Calculated properties

| crystal | symmetry | system | method | remark | result |
|---|---|---|---|---|---|
| 4H-SiC | - | interstitial Ta atom (Ta_{i}), 4H polytype, charge +2, spin 1/2, about Cs symmetry, nucleus: C with 4 Si at 1.77 to 1.90 Å, 4.09 Å from the atom with the most spin, mean of 2 alike | DD-PBE0 on HSE06 geometries | - | isotropic HFCC for ¹³C 10.6 MHz; ¹³C anisotropic hyperfine parameter b (A∥ = a + 2b) 1.37 MHz; spin density integrated over the atom's Voronoi cell 0.010 electrons |
| an As dangling bond (backed by two Ga) with added OH near the interface of Al2O3 on As-terminated GaAs(001) | - | 0.7 Å into the GaAs from interface 1, the upper As-terminated (001) face of GaAs against Al2O3 | HSE06 hybrid DFT | one site in one model; the site was built around H, so may be tight; a lower structure may be missing; the passivant doesn't stay bonded at the defect; the defect moves or rebonds away from this site; not checked against measurements | BE relative to a free OH radical (positive = bound), charge state 0 initial and final 4.30 eV; E_bind (> 0 for bound) with respect to free OH•, EF at VBM(GaAs) 3.25 eV; binding energy (positive if bound) relative to a free OH radical, Fermi level at mid-gap of GaAs 3.87 eV; Eb(OH) relative to the isolated OH radical, Eb > 0 if bound, EF = EC of GaAs 3.72 eV |
| the gas-phase silylation Ni(Me-amd)2 + Si2H6 → Ni(Me-amd)(SiH3) + SiH3N(C(CH3)(NCH3))(CH3) | - | Me-amd: N,N'-dimethylacetamidinate | ωB97M-V//ωB97X-D3(BJ) | not checked against measurements; spin-contaminated; a far lower saddle may exist | TS enthalpy at 298 K relative to separated reactants (singlet pathway, step 1 of 2) 62.1 kJ mol⁻¹ |
| bare rutile SnO2(110) | - | etch step Br2(g) → Br (on 1 O) + Br (on 1 Sn) (Br2 breaking its Br-Br bond), 1.29 nm² cell | HSE06-D3(BJ)//r2SCAN+rVV10 | not checked against measurements; may be too low, as electrons may enter the slab's coarsely sampled conduction band; sensitive to the slab's thickness | barrier height ΔE‡ above the adsorbed pre-reaction complex 0.31 eV; transition-state energy minus the sum of the isolated reactant energies -0.73 eV; reverse barrier height 0.59 eV |
| a free-standing (001) film of 6 cation layers cut from monoclinic (P21/c) Hf0.5Zr0.5O2 | - | Hf and Zr in alternate planes, 2×1 cell, bare, doped with 1 Ge for Hf per 53 Å² cell, dopants in the outermost cation layer at the face with the lower vacuum level before doping | r2SCAN+rVV10 | not checked against measurements; includes a lasting rearrangement of the host | reaction energy for Ge doping that consumes rutile GeO2 and yields monoclinic HfO2 -0.385 eV per Ge; change in the vacuum-level step ΔE_vac due to doping (high-E_vac minus low-E_vac surface, labeled before doping) -0.68 eV |
| SiIOCH(CH2N(CH3)2)(CH3) adsorbed on Ni/Si-terminated NiSi(010) (axes b < a < c) | - | - | optB88-vdW//rev-vdW-DF2 | the same calculation in rev-vdW-DF2 missed its lab check; some starts fell apart, so it may be short-lived | formation energy (against CH4(g), NH3(g), H2O(g), SiH4(g), HI(g) and H2(g)) 0.64 eV |
| oxidation of the In–As bond in the InAs cluster model In(OH)2(H2O)-AsH2 by Cl2 in aqueous solution | - | 3 further explicit waters, etchant at 1 mol/L, multistep oxidation | PBE0-D3(BJ)/SMD//B3LYP-D4 | this method missed its lab check; no saddle was found, so a constrained structure stands in for it; in ωB97M-V/SMD it lies below a neighboring minimum, so is no barrier from that side; includes the metal's uptake of water; the metal may hold too few waters | Gibbs energy of the first transition state relative to the separated reactants (In-Cl forms, As-Cl forms and Cl-Cl breaks, 25 °C) -5.5 kJ/mol |
| Ti2AlN | P63/mmc, no. 194 | interstitial vanadium diffusion | r2SCAN meta-GGA | - | magnetic moment of V at the transition state 1.90 μ_B; defect relaxation volume in the saddle-point configuration 13.0 Å³; nearest vanadium-aluminum distance at the transition state 2.57 angstrom; nearest vanadium-titanium distance at the transition state 2.67 angstrom |
| MgO | Fm-3m, no. 225 | Sn replacing Mg (Sn_{Mg}), charge +1, spin 1/2, about Oh symmetry, nucleus: O with 5 Mg at 2.07 to 2.16 Å and 1 Sn at 2.18 Å, 2.18 Å from the atom with the most spin, mean of 6 alike | HSE06 hybrid DFT | this charge is never the stable one | oxygen-17 hyperfine interaction tensor eigenvalue closest to zero -104 MHz; ¹⁷O HFC principal value Aii (second largest in magnitude) -104 MHz; largest-magnitude principal value of the ¹⁷O hyperfine tensor -147 MHz; core contribution to the ¹⁷O Fermi contact term 9.73 MHz |
| adsorbed Al(C2H5)2I → adsorbed Al(C2H5)2 + adsorbed I on θ-CuAl2(101) with Al/Cu termination | - | - | harmonic transition-state theory on RPBE//rev-vdW-DF2 | a bond is so stretched that an adsorbate may be little more than its pieces; no saddle was found on the path | log10 of the forward rate coefficient in s⁻¹ at 200 °C 13.0; log10 of the forward rate coefficient in s⁻¹ at 300 °C 13.1; log10 of the forward rate coefficient in s⁻¹ at 400 °C 13.1 |
| MgZnO2 | Pmc21 | Mo on Mg's site, an ordered alloy | HSE06 hybrid DFT | - | shortest Mo–O bond length, q = +4 1.75 angstrom; off-centre displacement of the Mo atom at charge +4 0.06 angstrom; shortest Mo–O bond length, q = +3 1.81 angstrom; off-centre displacement of the Mo atom at charge +3 0.13 angstrom; shortest Mo–O bond length, q = +2 1.91 angstrom; off-centre displacement of the Mo atom at charge +2 0.27 angstrom |
| gas-phase abstraction pathway from SiF4 + SiCl3 to SiF3 + SiCl3F | - | - | CCSD(T)//ωB97X-D3(BJ) | the same calculation in ωB97M-V missed its lab check on activation energies | enthalpic barrier at 298 K from infinitely separated reactants along the doublet reaction path 144.2 kJ mol⁻¹ |